formula  space group  case  theory  result
Co3Ga  Fm-3m, No. 225  (111) slab, outermost layer Ga, subsurface Co and, on the other side, outermost layer Co, subsurface Co and Co  r2SCAN  avg. surface energy γs 2.17 J/m^2; average isotropic surface stress (positive = tensile) 2.0 N/m
CaNiGa6  P4/mmm  (001) surface, ending in Ca over Ga and, on the other side, ending in Ga over 2 Ga  r2SCAN  avg. surface energy γs 1.08 J/m^2; average isotropic surface stress (positive = tensile) 1.7 N/m
Cu3NbTe3Se  R3m, No. 160  (0001) slab, outermost layer Nb, subsurface Te3Se and, on the other side, outermost layer 3 Cu, subsurface Te3Se  r²SCAN+rVV10  avg. surface energy γs 0.77 J/m^2; average isotropic surface stress (positive = tensile) 0.2 N/m
Mg3FeAl9Si5  P-62m  (10-11) surface, ending in Al over MgSi and, on the other side, ending in Al over Si  r2SCAN  avg. surface energy γs 1.11 J/m^2; average isotropic surface stress (positive = tensile) 1.4 N/m
antiperovskite La3InO  -  (110) slab, outermost layer LaInO, subsurface 2 La and, on the other side, outermost layer 2 La, subsurface LaInO  r²SCAN+rVV10  avg. surface energy γs 1.29 J/m^2; average isotropic surface stress (positive = tensile) 1.2 N/m
Mn3WO6  R-3, No. 148  (02-21) slab, outermost layer O, subsurface Mn2O and, on the other side, outermost layer O, subsurface W  r²SCAN+U  avg. surface energy γs 1.09 J/m^2; energy of occupied surface states above the valence band maximum 0.52 eV; unoccupied surface-state depth (Ec − Ess) 0.30 eV; average isotropic surface stress (positive = tensile) 0.1 N/m
Ti6AuGa  Pm-3, No. 200  (111) slab, outermost layer Au, subsurface 3 Ti and, on the other side, outermost layer 3 Ti, subsurface Ga  r2SCAN  avg. surface energy γs 2.10 J/m^2; average isotropic surface stress (positive = tensile) 1.4 N/m
Cu2CdSiSe3S  Cm  (001) surface, ending in half a plane of Cu over 2 Se and, on the other side, ending in half a plane of Cu over Se  r2SCAN  avg. surface energy γs 0.31 J/m^2; average isotropic surface stress (positive = tensile) 0.1 N/m
CdIn4Sb4Se  R3m, No. 160  (0001) slab, outermost layer Cd, subsurface Se and, on the other side, outermost layer Sb, subsurface In, Sb, In, Sb, In and Sb  r²SCAN+rVV10  avg. surface energy γs 0.90 J/m^2; average isotropic surface stress (positive = tensile) -0.6 N/m
La2PdPt  Amm2, No. 38  (011) slab, outermost layer Pt, subsurface La and, on the other side, outermost layer Pd, subsurface La  r2SCAN  avg. surface energy γs 1.06 J/m^2; average isotropic surface stress (positive = tensile) 0.6 N/m
Mn2VO3(PO4)  Cm  (001) surface, ending in half a plane of Mn over 2 O  r²SCAN+U  avg. surface energy γs 0.96 J/m^2; average isotropic surface stress (positive = tensile) -1.3 N/m
CoPd3  P4/mmm, No. 123  (100) slab, outermost layer CoPd, subsurface 2 Pd and, on the other side, outermost layer 2 Pd, subsurface CoPd  r2SCAN  avg. surface energy γs 1.80 J/m^2; average isotropic surface stress (positive = tensile) 1.0 N/m